Q: What does r2SCAN give for Cu3PS4 (I-42m)?
A: The static dielectric constant is 10.7.